{"compound": "unsupported (100) nanosheet comprising 8 cationic layers of t-Hf0.5Zr0.5O2 (P42/nmc)", "system": "indexed on a 3.6 × 3.6 × 5.2 Å cell, Hf and Zr in alternate planes, with 3 HF taken up on each face per 37 Å² cell", "method": "r2SCAN on r2SCAN+rVV10 geometries", "remark": "not checked against measurements; the bare film is only metastable; it may have no barrier to the lower form; only metastable", "ΔE_ads per HF vs. the bare slab (exothermic if negative) [eV]": -1.980}